First-principles data

Q: What does DFT (r2SCAN) give for Mg$_{2}$CoRh$_{5}$B$_{2}$(110) (P4/mbm, No. 127) (terminated by half a plane of Co over MgRh$_{2}$)?
A: The atom-projected moment m of the Co atoms closest to the surface is 2.27 Bohr magnetons.

Task: estimate the DFT (r2SCAN) result for Y$_{2}$ScCrS$_{6}$(111) (P2$_{1}$/c, No. 14) (terminated by S over 3 S).
Answer: atom-projected moment m of the Cr atoms closest to the surface 2.64 Bohr magnetons

Task: estimate the DFT (r2SCAN) result for Ba$_{2}$Yb(BO$_{3}$)$_{2}$Cl(101) (P2$_{1}$/m, No. 11) (terminated by Cl over 2 O).
Answer: atom-projected moment m of the Yb atoms closest to the surface 0.92 Bohr magnetons

Task: estimate the r²SCAN+U result for the (001) surface of nickel(II) selenite (NiSeO$_{3}$) (Pnma, No. 62) (terminated by O over 2 O).
Answer: atom-projected moment m of the Ni atoms closest to the surface 1.64 Bohr magnetons

Q: What does DFT (r2SCAN) give for Sr$_{6}$Cr$_{2}$RuO$_{12}$(100) (C2/m, No. 12) (terminated by half a plane of O over SrO)?
A: The atom-projected moment m of the Cr atoms closest to the surface is 1.35 Bohr magnetons and the atom-projected moment m of the Ru atoms closest to the surface is 1.25 Bohr magnetons.

Q: What does DFT (r2SCAN) give for V$_{3}$Sn(110) (Pm$\bar{3}$n, No. 223) (terminated by half a plane of Sn over 2 V)?
A: The atom-projected moment m of the V atoms closest to the surface is 2.00 Bohr magnetons.

Q: What does DFT (r2SCAN) give for the (110) surface of rubidium copper trichloride (RbCuCl$_{3}$) (C2/c, No. 15) (terminated by RbCl over Rb)?
A: The atom-projected moment m of the Cu atoms closest to the surface is 0.58 Bohr magnetons.

Task: estimate the DFT (r2SCAN) result for Sr$_{2}$CuF$_{6}$(001) (Cmce, No. 64) (terminated by half a plane of F over 2 F and Sr$_{2}$Cu).
Answer: atom-projected moment m of the Cu atoms closest to the surface 0.75 Bohr magnetons

Q: What does DFT (r2SCAN) give for the (001) surface of VMo2O6 (P42/mnm) (ending in half a plane of VO2 over Mo)?
A: The atom-projected moment m of the V atoms closest to the surface is 1.12 Bohr magnetons.

Q: What does r²SCAN+U give for K$_{2}$FeP$_{2}$O$_{7}$(101) (P$\bar{4}$2$_{1}$m, No. 113) (terminated by half a plane of O over K, half a plane of O and PO)?
A: The atom-projected moment m of the Fe atoms closest to the surface is 3.32 Bohr magnetons.

Q: What does r²SCAN+U give for the (001) surface of ferrobustamite (Ca$_{5}$FeSi$_{6}$O$_{18}$) (terminated by Si over 2 O)?
A: The atom-projected moment m of the Fe atoms closest to the surface is 3.44 Bohr magnetons.

Task: estimate the r²SCAN+rVV10 result for the (1-11) surface of C30H28CuN8O6S2 (P-1) (ending in H (out of C2H2) over H (out of CH), O, half a plane of C4H6, H, C (out of CH), H, H2N, C2H (out of C2H2) and C).
Answer: atom-projected moment m of the Cu atoms closest to the surface 0.65 Bohr magnetons

Task: estimate the DFT (r2SCAN) result for the (011) surface of Fe3Co (Immm) (ending in half a plane of Fe over Fe and Co).
Answer: atom-projected moment m of the Fe atoms closest to the surface 3.14 Bohr magnetons and atom-projected moment m of the Co atoms closest to the surface 1.96 Bohr magnetons

Q: What does DFT (r2SCAN) give for CoIn$_{2}$(11$\bar{1}$) (P$\bar{1}$, No. 2) (terminated by In over Co)?
A: The atom-projected moment m of the Co atoms closest to the surface is 1.59 Bohr magnetons.

Task: estimate the DFT (r2SCAN) result for the (010) surface of Gd3GaO6 (Cmc21) (ending in 2 O over O and 3 Gd).
Answer: atom-projected moment m of the Gd atoms closest to the surface 6.79 Bohr magnetons

Q: What does r²SCAN+rVV10 give for the (101) surface of C20H28N8Na2NiO6 (P-1) (ending in 2 H over C2NH2 (out of C4ONH5), NH2, C, H, C, NH2, C2OH3 (out of C4ONH5), C2N, C2OH and O)?
A: The atom-projected moment m of the Ni atoms closest to the surface is 1.60 Bohr magnetons.